Simulation summary

Task: estimate the SevenNet-0 (machine-learned potential) result for intermetallic PtAg2In (space group I-4m2) (remark: doubtful: it relaxed to a cell whose proportions differ from the given one's by over 8%).
Answer: second-order elastic constant C44 35.81 GPa, Hill-averaged Poisson ratio 0.412, longitudinal sound velocity vl (polycrystalline) 3.462 km s⁻¹, polycrystalline transverse sound velocity 1.341 km s⁻¹ and θD^el 173.1 K